r²SCAN predicts that ordered Hf₀.₂₅Zr₀.₇₅O₂ (space group Amm2) (remark: doubtful) has a reciprocal of the direction-averaged inverse hole effective mass of 1.545 m_e.
PET-OMat-S (machine-learned potential) predicts that a Bi atom occupying a Sn lattice site in CdSnO₃ (space group R32) (1 out of 6) has a substitution energy E_sub of 2.00 eV.
When TiO2 (P42/mnm) is measured, the smallest direct gap is 3.2 eV (rutile). HSE06 gives rutile TiO₂ (space group P4₂/mnm) a theoretical direct band gap of 3.385 eV.
r2SCAN+D3(BJ)-ATM predicts that the WGeSi(110) surface (space group I4mm) (13.9 Å thick) has an E_surf of 2.42 J m⁻².
GGA-PBEsol predicts that the Pb₃Sn₂SSe₄(11-20) surface (space group R3m) (8.5 Å thick) has an EA of 3.67 eV.
LDA gives a (11-20) slab of ordered Cd₀.₅Zn₀.₅ (~9 Å thick) (remark: doubtful) a density of states N(E) averaged over approximately EF ± 0.2 eV of 0.407 states/eV per atom.
GGA-PBEsol predicts that orthorhombic OsB2 (space group Pmmn) has an E_form of -0.23 eV per atom.
LDA gives the (100) surface of Si2CGe (space group Pmn21) (3.4 Å film) an ionization potential of 5.08 eV.